First-principles data

At the transition-state theory with Eckart tunneling on PW6B95-D3(BJ)//ωB97X-D3(BJ) level, the exchange reaction SiH2I2(g) + SiCl(CH3)3(g) → SiHClI2(g) + SiH(CH3)3(g) (remark: not checked against measurements) shows a log10(k∞/cm³ molecule⁻¹ s⁻¹) at 100 °C of -37.9, a log10(k∞/cm³ molecule⁻¹ s⁻¹) at 200 °C of -33.1, a log10(k∞/cm³ molecule⁻¹ s⁻¹) at 300 °C of -30.0 and a log10(k∞/cm³ molecule⁻¹ s⁻¹) at 400 °C of -27.8.
At the transition-state theory with Eckart tunneling on ωB97M-V//ωB97X-D3(BJ) level, the gas-phase ligand exchange Co(EtCp)2 + AlH3 → CoH(EtCp) + AlH2(EtCp) (remark: not checked against measurements; needs a change of spin, so may be far slower; another path, which needs no crossing of spins, may set the rate; overstated, as the saddle lies below the reactants) shows a log₁₀ k∞(100 °C) on the quartet PES (k∞ in cm³ molecule⁻¹ s⁻¹) of -16.1, a log₁₀ k∞(200 °C) on the quartet PES (k∞ in cm³ molecule⁻¹ s⁻¹) of -13.9, a log₁₀ k∞(300 °C) on the quartet PES (k∞ in cm³ molecule⁻¹ s⁻¹) of -12.7 and a log₁₀ k∞(400 °C) on the quartet PES (k∞ in cm³ molecule⁻¹ s⁻¹) of -12.6.